{"formula": "La8Bi3SbTe4", "sg": "R-3m, no. 166", "xc": "r2SCAN+rVV10", "mean Bader basin volume (La) [Å³]": 24.9, "mean Bader basin volume (Bi) [Å³]": 45.9, "mean Bader basin volume (Sb) [Å³]": 44.8, "mean Bader basin volume (Te) [Å³]": 44.0}
{"formula": "SrAl2Sn2", "sg": "P-3m1, no. 164", "xc": "r²SCAN", "mean Bader basin volume (Sr) [Å³]": 21.1, "mean Bader basin volume (Al) [Å³]": 14.2, "mean Bader basin volume (Sn) [Å³]": 45.4}
{"formula": "LaPtAlN", "sg": "P4/nmm, no. 129", "xc": "r²SCAN", "mean Bader basin volume (La) [Å³]": 20.9, "mean Bader basin volume (Pt) [Å³]": 26.2, "mean Bader basin volume (Al) [Å³]": 5.1, "mean Bader basin volume (N) [Å³]": 17.9}
{"formula": "K3Am(PO4)2", "sg": "P21/m", "xc": "r²SCAN", "mean Bader basin volume (K) [Å³]": 18.0, "mean Bader basin volume (Am) [Å³]": 17.3, "mean Bader basin volume (P) [Å³]": 2.8, "mean Bader basin volume (O) [Å³]": 15.4}
{"formula": "TlPrP2Se6", "sg": "P2_1/c, no. 14", "xc": "r2SCAN+rVV10", "mean Bader basin volume (Tl) [Å³]": 30.3, "mean Bader basin volume (Pr) [Å³]": 20.8, "mean Bader basin volume (P) [Å³]": 14.6, "mean Bader basin volume (Se) [Å³]": 30.9}
{"formula": "VSbF2", "sg": "C2/m, no. 12", "xc": "r2SCAN+U+rVV10", "mean Bader basin volume (V) [Å³]": 10.7, "mean Bader basin volume (Sb) [Å³]": 35.3, "mean Bader basin volume (F) [Å³]": 13.9}
{"formula": "Sc3Ni7Ga2", "sg": "R-3m", "xc": "r²SCAN", "mean Bader basin volume (Sc) [Å³]": 11.0, "mean Bader basin volume (Ni) [Å³]": 14.6, "mean Bader basin volume (Ga) [Å³]": 13.8}
{"formula": "Er3Os", "sg": "Pnma", "xc": "r²SCAN", "mean Bader basin volume (Er) [Å³]": 21.6, "mean Bader basin volume (Os) [Å³]": 36.6}
{"formula": "Zr5Fe4Ag", "sg": "P4/mmm, no. 123", "xc": "r²SCAN", "mean Bader basin volume (Zr) [Å³]": 14.9, "mean Bader basin volume (Fe) [Å³]": 18.2, "mean Bader basin volume (Ag) [Å³]": 23.4}
{"formula": "NiRhAs", "sg": "P4/nmm, no. 129", "xc": "r²SCAN", "mean Bader basin volume (Ni) [Å³]": 10.1, "mean Bader basin volume (Rh) [Å³]": 15.3, "mean Bader basin volume (As) [Å³]": 13.8}
{"formula": "Cs2GaAcI6", "sg": "C2/m, no. 12", "xc": "r2SCAN+rVV10", "mean Bader basin volume (Cs) [Å³]": 44.6, "mean Bader basin volume (Ga) [Å³]": 23.4, "mean Bader basin volume (Ac) [Å³]": 26.7, "mean Bader basin volume (I) [Å³]": 57.7}
{"formula": "Ni2Pt", "sg": "Pm, no. 6", "xc": "r²SCAN", "mean Bader basin volume (Ni) [Å³]": 10.3, "mean Bader basin volume (Pt) [Å³]": 16.3}
{"formula": "RbMgPuTe3", "sg": "P2_1/m, no. 11", "xc": "r2SCAN+rVV10", "mean Bader basin volume (Rb) [Å³]": 30.0, "mean Bader basin volume (Mg) [Å³]": 7.1, "mean Bader basin volume (Pu) [Å³]": 23.5, "mean Bader basin volume (Te) [Å³]": 52.9}
{"formula": "CsRb2ZrCl8", "sg": "P2/m, no. 10", "xc": "r2SCAN+rVV10", "mean Bader basin volume (Cs) [Å³]": 39.6, "mean Bader basin volume (Rb) [Å³]": 25.5, "mean Bader basin volume (Zr) [Å³]": 11.6, "mean Bader basin volume (Cl) [Å³]": 31.6}
{"formula": "NdCu4Au", "sg": "F-43m, no. 216", "xc": "r²SCAN", "mean Bader basin volume (Nd) [Å³]": 17.2, "mean Bader basin volume (Cu) [Å³]": 13.2, "mean Bader basin volume (Au) [Å³]": 21.9}
{"formula": "C24H26N2O14Zn2", "sg": "P-1, no. 2", "xc": "r2SCAN+rVV10", "mean Bader basin volume (N) [Å³]": 13.6, "mean Bader basin volume (H) [Å³]": 4.3, "mean Bader basin volume (Zn) [Å³]": 10.8, "mean Bader basin volume (C) [Å³]": 8.5, "mean Bader basin volume (O) [Å³]": 16.8}
{"formula": "Y8NiSe4S3", "sg": "R-3m", "xc": "r²SCAN", "mean Bader basin volume (Y) [Å³]": 15.9, "mean Bader basin volume (Ni) [Å³]": 29.4, "mean Bader basin volume (Se) [Å³]": 31.7, "mean Bader basin volume (S) [Å³]": 27.7}
{"formula": "FeRuIr2", "sg": "I4/mmm", "xc": "r²SCAN", "mean Bader basin volume (Fe) [Å³]": 9.3, "mean Bader basin volume (Ru) [Å³]": 13.4, "mean Bader basin volume (Ir) [Å³]": 15.8}
{"formula": "AgMnTe3", "sg": "R-3, no. 148", "xc": "r2SCAN+rVV10", "mean Bader basin volume (Ag) [Å³]": 20.6, "mean Bader basin volume (Mn) [Å³]": 12.3, "mean Bader basin volume (Te) [Å³]": 32.8}
{"formula": "YScIr", "sg": "Pnma, no. 62", "xc": "r²SCAN", "mean Bader basin volume (Y) [Å³]": 16.6, "mean Bader basin volume (Sc) [Å³]": 12.1, "mean Bader basin volume (Ir) [Å³]": 37.2}
{"formula": "Ba2TiS4", "sg": "Pnma, no. 62", "xc": "r2SCAN+rVV10", "mean Bader basin volume (Ba) [Å³]": 27.1, "mean Bader basin volume (Ti) [Å³]": 9.8, "mean Bader basin volume (S) [Å³]": 31.7}
{"formula": "Mg5Zn", "sg": "Amm2, no. 38", "xc": "r²SCAN", "mean Bader basin volume (Mg) [Å³]": 12.4, "mean Bader basin volume (Zn) [Å³]": 38.8}
{"formula": "RbTlSO4", "sg": "Cmcm, no. 63", "xc": "r²SCAN", "mean Bader basin volume (Rb) [Å³]": 26.0, "mean Bader basin volume (Tl) [Å³]": 30.5, "mean Bader basin volume (S) [Å³]": 3.6, "mean Bader basin volume (O) [Å³]": 17.2}
{"formula": "CuZn2F6", "sg": "Pnnm, no. 58", "xc": "r2SCAN+U", "mean Bader basin volume (Cu) [Å³]": 8.8, "mean Bader basin volume (Zn) [Å³]": 8.8, "mean Bader basin volume (F) [Å³]": 13.7}
{"formula": "Zr5FeBi3", "sg": "P-62m, no. 189", "xc": "r²SCAN", "mean Bader basin volume (Zr) [Å³]": 17.3, "mean Bader basin volume (Fe) [Å³]": 19.2, "mean Bader basin volume (Bi) [Å³]": 30.9}
{"formula": "AgZn6Ga2", "sg": "Immm, no. 71", "xc": "r²SCAN", "mean Bader basin volume (Ag) [Å³]": 19.1, "mean Bader basin volume (Zn) [Å³]": 15.4, "mean Bader basin volume (Ga) [Å³]": 17.9}
{"formula": "La2PdAgZn4", "sg": "Amm2, no. 38", "xc": "r²SCAN", "mean Bader basin volume (La) [Å³]": 22.4, "mean Bader basin volume (Pd) [Å³]": 22.6, "mean Bader basin volume (Ag) [Å³]": 22.0, "mean Bader basin volume (Zn) [Å³]": 18.1}
{"formula": "Pd3Au", "sg": "I4/mmm, no. 139", "xc": "r²SCAN", "mean Bader basin volume (Pd) [Å³]": 15.0, "mean Bader basin volume (Au) [Å³]": 17.2}
{"formula": "K3RaCu7S6", "sg": "C2/m, no. 12", "xc": "r²SCAN", "mean Bader basin volume (K) [Å³]": 21.0, "mean Bader basin volume (Ra) [Å³]": 30.3, "mean Bader basin volume (Cu) [Å³]": 14.6, "mean Bader basin volume (S) [Å³]": 29.0}
{"formula": "Ca2Ag3In5", "sg": "Cmc2_1, no. 36", "xc": "r²SCAN", "mean Bader basin volume (Ca) [Å³]": 15.1, "mean Bader basin volume (Ag) [Å³]": 25.0, "mean Bader basin volume (In) [Å³]": 26.3}
{"formula": "YMg2Ir", "sg": "Pnma, no. 62", "xc": "r²SCAN", "mean Bader basin volume (Y) [Å³]": 18.2, "mean Bader basin volume (Mg) [Å³]": 9.1, "mean Bader basin volume (Ir) [Å³]": 48.9}
{"formula": "FrLiMgTe2", "sg": "I-4m2", "xc": "r2SCAN+rVV10", "mean Bader basin volume (Fr) [Å³]": 44.2, "mean Bader basin volume (Li) [Å³]": 3.9, "mean Bader basin volume (Mg) [Å³]": 7.4, "mean Bader basin volume (Te) [Å³]": 57.0}